Crystal; Space group; Method; Result
LiBaGe2; Pnma; r²SCAN; K_0 39 GPa
monoclinic Ni₇Si₃; C2/m, #12; r²SCAN; "intraband plasma frequency 3.78 eV; RMS Fermi velocity 3.34 ×10⁵ m/s; ρ·λ 12.6 ×10⁻¹⁶ Ω m²; minimum unscreened plasma frequency 3.15 eV; maximum Drude plasma frequency 4.36 eV; resistivity scaling figure of merit ρλ for the best axis 10.3 ×10⁻¹⁶ Ω m²"